Calculated properties

According to DFT-PBEsol, Cu3Al (Pm-3m) (same cell size and shape as Ni3Al) has a bulk modulus of 232 GPa.